We ran DFT-PBEsol on neutral Mn on the Pd site (site 1 of 4) in MnPd$_{9}$Ni$_{2}$ (P4/mmm) (vs. pure elements, 48 atoms/cell) and found that its formation energy is 0.2 eV.
When the (100) surface of HfAuN (Pmmn) (9.2 Å film) is calculated with DFT (LDA), the work function is 4.3 eV.
We ran DFT-r2SCAN on Cr$_{2}$Pt$_{6}$B(111) surface (Fm$\bar{3}$m) (slab thickness = 18.4 Å) and found that its density of states within about 0.2 eV of the Fermi level is 0.878 states/eV per atom, its spin polarisation near the Fermi level is 49.65 % and its largest spin moment on one atom is 3.752 μB.
In the lab, undoped AgGaO2 (α, delafossite, R-3m) shows a band gap of 2.38 eV. When an Al substitutional on Ga in 3R-silver gallium oxide (1/13 substitution) is calculated with B1WC, the theoretical widest gap near the Fermi level is 1.983 eV and the theoretical gap between filled and empty levels is 1.983 eV.
We ran DFT-PBEsol on the (100) surface of Zr4N3 (I4/mmm) (9.1 Å film) and found that its density of states within about 0.2 eV of the Fermi level is 0.560 states/eV per atom.
We ran DFT-HSE06 on a neutral In-site vacancy (site 1 of 2) in CrAu$_{12}$In$_{3}$ (P4/mmm) (calculated in a cell of 32 atoms) and found that its largest spin moment on one atom is 4.153 μB.
When WAl$_{12}$ (Im$\bar{3}$) is calculated with mBEEF (remark: doubtful), the density of states within about 0.4 eV of the Fermi level is 0.295 states/eV per atom.
When a neutral Y-on-Ge antisite (site 1 of 2) in Y8Ge5Te (I-4) (28-atom cell) is calculated with r²SCAN+SOC, the density of states within about 0.4 eV of the Fermi level is 0.750 states/eV per atom.
When MgB$_{2}$C$_{2}$(001) surface (Pnnm) (slab thickness = 6.9 Å) is calculated with DFT-PBEsol, the theoretical band gap is 1.2 eV.
When Ti$_{3}$Nb$_{2}$Al$_{2}$ (R$\bar{3}$m) is calculated with AM05 (remark: doubtful: it includes the strain energy of another functional's geometry), the formation energy is -0.2 eV per atom.
When Y$_{2}$MnAsO$_{8}$ (I$\bar{4}$m2) is calculated with DFT-PBEsol (remark: doubtful), the mean electron effective mass is 1.99 electron masses.
When the (100) surface of SrAu2ZnSn (I-4m2) (8.8 Å film) is calculated with DFT-r2SCAN, the density of states within about 0.2 eV of the Fermi level is 0.405 states/eV per atom.
When a (010) film of W4B3 (about 8 Å thick, with Mo for the outermost W) is calculated with DFT-HSE06, the theoretical band gap is 0.0 eV.
We ran DFT (LDA) on Hf$_{2}$RuRh (Fm$\bar{3}$m) and found that its theoretical band gap is 0.0 eV.
We ran DFT-HSE06 on the (11-20) surface of PdAu3In3Sn3 (P3m1) (4.4 Å film) and found that its theoretical band gap is 0.0 eV.
When a neutral Sc-site vacancy in MgSc$_{2}$Hf (P4/mmm) (calculated in a cell of 48 atoms) is calculated with DFT-r2SCAN, the density of states within about 0.4 eV of the Fermi level is 0.974 states/eV per atom.
When KV$_{2}$Cl$_{6}$ (P$\bar{3}$1m) is calculated with DFT-HSE06, the theoretical band gap is 0.0 eV.
When neutral N on the C site (site 2 of 2) in Nb$_{5}$C$_{4}$N (R$\bar{3}$m) (vs. pure elements, 40 atoms/cell) is calculated with DFT-r2SCAN, the formation energy is -1.1 eV.
We ran DFT (LDA) on Pt$_{6}$PbAl (P4/mmm) and found that its theoretical band gap is 0.0 eV.
We ran DFT-PBEsol on a Zr substitutional on Y in Y$_{2}$BiO$_{2}$ (I4/mmm) (1/10 substitution) and found that its density of states within about 0.4 eV of the Fermi level is 0.135 states/eV per atom.
When a Ga substitutional on In (site 3 of 3) in ScIn$_{3}$Al$_{4}$N$_{8}$ (P3m1) (1/9 substitution) is calculated with DFT-r2SCAN, the substitution energy is -1.6 eV.
When Ta substituting for Hf in HfNiAuAl (P-3m1) (1 in 8) is calculated with DFT-r2SCAN, the lattice constant a is 4.236 Å, the lattice constant c is 8.302 Å, the mean distance from the doped site to its nearest neighbour is 2.435 Å and the change in volume per atom is -0.637 %.
We ran DFT-HSE06 on neutral Ti on the Ge site (site 2 of 2) in HfTiGe$_{2}$O$_{8}$ (Imm2) (calculated in a cell of 24 atoms) and found that its theoretical widest gap near the Fermi level is 3.641 eV and its theoretical gap between filled and empty levels is 3.641 eV.
We ran DFT-PBEsol on Co$_{3}$PtNi$_{3}$(0001) surface (P6$_{3}$/m) (slab thickness = 10.2 Å) and found that its theoretical band gap is 0.0 eV.